Calculated properties

Within PBEsol+D3(BJ), ZnGaF5 (space group Immm) is found to have a mean electron mass of 0.42 electron masses.
Within rVV10, Pb$_2$Bi$_2$S$_3$Po$_2$ (space group P$\bar{3}$m1) (remark: doubtful: the gap is so narrow that the bands may be inverted) is found to have a mean electron mass of 0.07 electron masses.
C$_{21}$H$_{12}$OTe$_2$ (space group P2/c) was studied in PBEsol+D3, where its mean electron mass equals 2.12 electron masses.
Within optPBE-vdW, SiH$_4$ (space group I$\bar{4}$3m) ((111) biaxial strain, ε = -1.6%) (remark: doubtful) is found to have a mean electron mass of 0.94 electron masses.